With HSE12s, we obtain for a Sc atom occupying an Y lattice site in Y2Pt3AlSi4 (yttrium platinum aluminum silicide) [P-4m2] (on 1 of 8 sublattice sites) a DOS near EF (about ±0.4 eV) of 0.228 states/eV per atom.
With MGGAC, we obtain for a neutral H interstitial in Ba5Mg4In4 [P-1] (26-atom cell) a DOS near EF (about ±0.4 eV) of 0.717 states/eV per atom.
With HSE, we obtain for a neutral He interstitial defect in RuCoPbO6 (ruthenium cobalt lead oxide) [P312] (27-atom host supercell) a DOS near EF (about ±0.4 eV) of 0.149 states/eV per atom, a near-EF spin polarization of 43.81 %, a net spin magnetization integrated over the cell of 3.783 Bohr magnetons and a maximum local spin moment of 1.012 Bohr magnetons.
Calculations on a neutral Mg vacancy (next to 12 Mg) in Mg-Nb-Bi compound Mg14NbBi [P-6m2] (48-atom host supercell) with LDA yield a DOS near EF (about ±0.4 eV) of 0.498 states/eV per atom.
With LDA, we obtain for a Cd atom occupying a Mg lattice site in Mg2Cu3Ge (magnesium copper germanide) [P63/mmc] (on 1 of 12 sublattice sites) a DOS near EF (about ±0.4 eV) of 0.206 states/eV per atom.
With HSE, we obtain for Nb11CuO12 (niobium copper oxide) [I4/mmm] a DOS near EF (about ±0.4 eV) of 0.279 states/eV per atom.
Calculations on Mn2Fe2CoPd2Ni [Fmmm] with GGA-PBEsol yield a DOS near EF (about ±0.4 eV) of 1.159 states/eV per atom, a near-EF spin polarization of -28.43 %, a GH of 60.02 GPa, an E_VRH of 159.3 GPa, a maximum local spin moment of 3.293 Bohr magnetons and a Hill-averaged Poisson ratio of 0.327.
With SCAN, we obtain for a Sb atom occupying a Ge lattice site in dinickel germanide [P63/mmc] (on 1 of 12 sublattice sites) a DOS near EF (about ±0.4 eV) of 0.561 states/eV per atom.
Calculations on the Ta-Nb-Cr compound Ta7Nb5Cr4 [P-43m] with LAK yield a DOS near EF (about ±0.4 eV) of 1.204 states/eV per atom.
With GGA-PBEsol, we obtain for a neutral C interstitial in YbRhIn5 [P4/mmm] (28-atom cell) (remark: doubtful: the average over energy may be far from the value at the Fermi level itself, and can even change the other way) a DOS near EF (about ±0.4 eV) of 1.046 states/eV per atom.
With BEEF-vdW, we obtain for HfSc8Ge3N3 [Cm] (dopants far apart) a DOS near EF (about ±0.4 eV) of 0.667 states/eV per atom.
With HSE, we obtain for a Sn atom occupying an Al lattice site (next to 6 Al, 4 Co and 4 Ni) in Ru-Co-Ni-Al compound RuCoNiAl3 [P4mm] (on 1 of 12 sublattice sites) a DOS near EF (about ±0.4 eV) of 0.268 states/eV per atom, a near-EF spin polarization of 3.22 %, a net spin magnetization integrated over the cell of 3.663 Bohr magnetons and a maximum local spin moment of 1.275 Bohr magnetons.
Calculations on a Nb atom occupying a Cr lattice site in V-Cr compound V7Cr [I4/mmm] (on 1 of 4 sublattice sites) with LDA yield a DOS near EF (about ±0.4 eV) of 1.544 states/eV per atom.
Calculations on a Cd atom occupying a Cu lattice site in Co-Cu-Al compound Co2CuAl3 [P4/mmm] (on 1 of 4 sublattice sites) with r²SCAN+SOC yield a DOS near EF (about ±0.4 eV) of 0.417 states/eV per atom.
Calculations on L12 TiPd3 [Pm-3m] with LDA yield a DOS near EF (about ±0.4 eV) of 0.908 states/eV per atom.
Calculations on the Ba-Mg compound BaMg [Pmma] with HSE yield a DOS near EF (about ±0.4 eV) of 0.860 states/eV per atom, a GH of 12.50 GPa, an E_VRH of 29.72 GPa, a C11 of 26.21 GPa, a C12 of 10.77 GPa and a C44 of 17.26 GPa.